Computed values

[transition-state theory on rev-vdW-DF2//r2SCAN+rVV10 (no better than guessing on published processes)] Pt(111) (clean) vs. a-HfO2 (6.7 OH nm⁻²), initial uptake of MoO2Cl2 after the inhibitor butanethiol (100 Pa; a full layer wherever it stays), precursor supplied at 10 Pa (remark: this method missed its lab check on sticking probabilities; first steps on ideal surfaces, not a film's selectivity; one patch of a glass that a learned potential made; the limits are for a further step that takes 1 s or no time; this approach missed its lab check on selectivity; uptake on Pt(111) is rough): lower limit of log10 of the uptake rate on Pt(111) over that on HfO2 (250 °C) = -26.6, upper limit of log10 of the uptake rate on Pt(111) over that on HfO2 (250 °C) = -12.4